{"compound": "BiInMg2O6", "space_group": "#146", "method": "r2SCAN", "isotropic average of the static dielectric tensor": 11.7, "mean energy ⟨ħω⟩ of the polar phonon modes [meV]": 68, "⟨ħω_ph⟩ [meV]": 44}
{"compound": "Al2Ca3O6", "space_group": "#139", "method": "r2SCAN", "isotropic average of the static dielectric tensor": 15.6, "mean energy ⟨ħω⟩ of the polar phonon modes [meV]": 68, "⟨ħω_ph⟩ [meV]": 47, "experimental value": "Al2Ca3O6 (Pa-3): static permittivity = 14.5 (ceramic, microwave frequency, sintered at 1425 C)"}
{"compound": "olivine-type Ca2S4Si", "method": "r2SCAN", "isotropic average of the static dielectric tensor": 7.8, "mean energy ⟨ħω⟩ of the polar phonon modes [meV]": 40, "⟨ħω_ph⟩ [meV]": 30}
{"compound": "CuLa3Se7Si", "space_group": "#173", "method": "r2SCAN", "isotropic average of the static dielectric tensor": 15.0, "mean energy ⟨ħω⟩ of the polar phonon modes [meV]": 23, "⟨ħω_ph⟩ [meV]": 19}